Computed values

compound  symmetry  case  method  result
monoclinic hafnium oxide (HfO2)  #14  baddeleyite structure, axes a < b < c, β = 100°, in biaxial tension in (100), equal strains in the plane, free along its normal  r2SCAN  ε_zz at ε_xx = ε_yy = 5.2% -3.3 %; ε_zz at ε_xx = ε_yy = 5.5% 4.4 %; ε_zz at ε_xx = ε_yy = 6% 4.3 %
gallium arsenide (GaAs)  #216  ordered alloy with phosphorus at a site fraction x = 1/4 on the arsenic sublattice, neutral Ga4As3P cell of symmetry P-43m, in shear on (111) along [11-2], other stresses relaxed  r2SCAN  strain perpendicular to the slip plane at a shear strain of 21% 0.1 %; strain perpendicular to the slip plane at a shear strain of 24.5% 0.1 %; strain perpendicular to the slip plane at a shear strain of 28% -0.1 %; strain perpendicular to the slip plane at a shear strain of 31.5% -0.4 %; strain perpendicular to the slip plane at a shear strain of 35% -0.7 %; strain perpendicular to the slip plane at a shear strain of 38.5% -1.1 %